First-principles data

IrAl (Pm$\bar{3}$m, cubic), freestanding 1.05-nm-thick (100)-oriented thin film, thickness 7 atomic layers, two Al-terminated surfaces, T = 300 K, I ∥ [011]
functional: PBEsol on rescaled r2SCAN geometries
remark: not checked against measurements
ballistic electrical conductance per unit transverse length: 7.42 G₀/nm
G$_{ballistic}$/A: 0.549 ×10¹⁵ S/m²
ballistic conductance per unit area relative to bulk: 1.71
bulk-normalized conductivity (CRTA, same τ as bulk): 1.15
majority-spin ballistic conductance fraction G$_{maj}$/(G$_{maj}$ + G$_{min}$): 58 %